DFT results

* BCl3 (P63/m), at 2 GPa: r2SCAN+D3(BJ) lowest optical phonon at the zone centre (negative if imaginary) 62.75 cm⁻¹